Computed values

formula	system	method	remark	result
O2 adsorbed on the hydroxylated (010) surface of β-Ga2O3 bearing 5.8 terminal OH/nm² and 5.8 bridging OH/nm²	0.73 intact molecules per nm²	r2SCAN+rVV10	not checked against measurements	E_slab+ads − E_slab − E_ads,free -0.22 eV
surface-bound Si2Cl6 on silicon-terminated NbSi2(10-12)	-	rev-vdW-DF2	this method missed its lab check	chemisorption or physisorption energy (negative if bound) -0.52 eV; E_form (ref. HCl(g), SiH4(g), H2(g)) -5.27 eV
H2 adsorbed on Ru/Si-terminated CsCl-type RuSi(110)	-	optB88-vdW//rev-vdW-DF2	the same calculation in rev-vdW-DF2 missed its lab check	chemisorption or physisorption energy (negative if bound) -0.26 eV
SiMe3Cl adsorbed on TiN(111), with a full layer of O in the places of the next N, and H on one O in three	coverage 1.08 per nm², intact	RPA@PBEsol//r2SCAN+rVV10	not checked against measurements; an idealized termination	E_slab+ads − E_slab − E_ads,free -0.50 eV
AlCl3 adsorbed on α-cristobalite SiO2(101) with 4.9 F per nm²	coverage 0.61 per nm², intact	RPA@PBEsol//r2SCAN+rVV10	not checked against measurements; counts from the monomer, though the vapour can be largely dimers	E_slab+ads − E_slab − E_ads,free -0.54 eV
pyridine adsorbed on hydroxylated monoclinic HfO2(001), with 7.6 bridging OH per nm²	0.95 intact molecules per nm²	ωB97M-V//r2SCAN+rVV10	not checked against measurements	E_slab+ads − E_slab − E_ads,free -1.14 eV
NH3(ads) on Rh(111) with an initial acetylacetonate coverage of 1.3 per nm²	1.57 nm² cell, acac: acetylacetonate	rev-vdW-DF2	this method missed its lab check on clean surfaces	chemisorption or physisorption energy (negative if bound) -1.28 eV
TiBr4 adsorbed on the clean Ru(0001) surface	0.99 intact molecules per nm²	r2SCAN+rVV10	this method missed its lab check; partly dissociated, with a bond stretched by over 18%	E_slab+ads − E_slab − E_ads,free -4.43 eV
SiH2(NEt2)2 adsorbed on Si(100)-(2×1), with one H on each dimer atom	0.42 intact molecules per nm²	RPBE-D3//r2SCAN+rVV10	not checked against measurements	E_slab+ads − E_slab − E_ads,free -0.52 eV
C2H6 adsorbed on amorphous Al2O3 with 7.2 OH per nm²	coverage 0.90 per nm², intact	rev-vdW-DF2//r2SCAN+rVV10	not checked against measurements; one small patch, and a learned potential made the glass; the surface is metastable, as it has a lower form	E_slab+ads − E_slab − E_ads,free -0.28 eV
Ni(Me-amd)2 adsorbed on Al/Ni-terminated NiAl(110) precovered with 21.9 Ni per nm²	1.64 nm² cell, Me-amd: N,N'-dimethylacetamidinate	optB88-vdW//rev-vdW-DF2	the same calculation in rev-vdW-DF2 missed its lab check on clean surfaces; the surface itself rearranges; the program warned about an electronic state	chemisorption or physisorption energy (negative if bound) -4.03 eV
SiCl4/t-MoSi2(112) (Si-terminated)	-	RPBE//rev-vdW-DF2	the same calculation in rev-vdW-DF2 missed its lab check	chemisorption or physisorption energy (negative if bound) 0.23 eV; E_form (ref. HCl(g), SiH4(g), H2(g)) -2.52 eV
W(NtBu)2(NMe2)2 adsorbed on hydroxylated anatase TiO2(001), with 4.7 terminal OH per nm²	0.39 intact molecules per nm²	RPBE-D3//r2SCAN+rVV10	not checked against measurements; the real surface's reconstruction is left out	E_slab+ads − E_slab − E_ads,free -1.32 eV
CH3N(CH3)CH2CHNCH3 adsorbed on NiSi(111) exposing both Ni and Si atoms	-	RPBE//rev-vdW-DF2	the same calculation in rev-vdW-DF2 missed its lab check	chemisorption or physisorption energy (negative if bound) -1.02 eV; E_form (ref. CH4(g), NH3(g), H2(g)) 5.94 eV
cyclo[CH2CH2CH2CH2CH2] adsorbed on Al/Rh-terminated RhAl(110)	-	r2SCAN+rVV10//rev-vdW-DF2	the same calculation in rev-vdW-DF2 missed its lab check	chemisorption or physisorption energy (negative if bound) -0.70 eV; formation energy ΔEf with respect to gaseous CH4 and H2 3.23 eV
chd adsorbed on Mo/N-terminated β-Mo2N(001)	chd: 1,3-cyclohexadiene	optB88-vdW//rev-vdW-DF2	the same calculation in rev-vdW-DF2 missed its lab check	chemisorption or physisorption energy (negative if bound) -2.65 eV; formation energy ΔEf with respect to gaseous CH4 and H2 3.86 eV